First-principles data

compound  space group  system  theory  E_form [eV atom⁻¹]  expt.
β-digallium triselenide  -  -  HSE06  -0.7  Ga2Se3 (phase not stated): formation enthalpy = -406 kJ/mol, or -0.8416 eV/atom
orthorhombic FePd15O16  Fmmm, orthorhombic  -  r²SCAN+U  -0.7  -
trigonal Al7Sb9  P3m1, trigonal  NM calculation  r²SCAN+rVV10  -0.2  -
rhombohedral La3ScO6  R-3, rhombohedral  -  HSE06  -3.6  -
monoclinic LaScGaN3  Cc, monoclinic  -  r²SCAN  -1.3  -
triclinic Cu2In2SnS5  P1, triclinic  -  optB86b-vdW  -0.5  -
trigonal MgGe3O6  P312, trigonal  -  r²SCAN  -1.9  -
trigonal SiBCP  P3m1, trigonal  -  HSE06  -0.3  -
cubic Li3MgHf12N16  Im-3m, cubic  -  r²SCAN  -1.8  -
trigonal BaSnGe  P3m1, trigonal  -  r²SCAN  -0.7  -
tetragonal Rb2InGaTe4  I-42m, tetragonal  -  r²SCAN+rVV10  -0.9  -
orthorhombic BaPbFeNbO6  Pmn2_1, orthorhombic  -  r²SCAN  -2.4  -
cubic AuVO3  Pm-3m, cubic  -  r²SCAN  -1.3  -
monoclinic Li4C3  C2/m, monoclinic  -  r²SCAN+rVV10  -0.1  -
wurtzite copper(I) hydride  -  -  r²SCAN  0.1  formation enthalpy = 5.1 kcal/mol (298 K)
Y2Hg9Ge4F24  P-1  -  r²SCAN+D4  -2.4  -
tetragonal PbAl2Te4  I422, tetragonal  -  r²SCAN  -0.5  -
orthorhombic PtSnSe  Pca2_1, orthorhombic  -  r²SCAN  -0.6  -
orthorhombic zinc selenite  Pnma, orthorhombic  -  r²SCAN+D4  -1.2  ZnSeO3 (phase not stated): formation enthalpy = -155.9 kcal/mol (298 K)
LiDy2Si2  P4/mbm  -  GGA-PBEsol  -0.7  -
orthorhombic KPbSb  Pnma, orthorhombic  -  r²SCAN+rVV10  -0.4  -
rhombohedral Bi6TaO12  R-3, rhombohedral  -  r²SCAN+rVV10  -1.6  -
fluorite-type PtSn2  -  -  r²SCAN  -0.4  -
orthorhombic CuSn2Bi3  Imm2, orthorhombic  -  r²SCAN+rVV10  0.2  -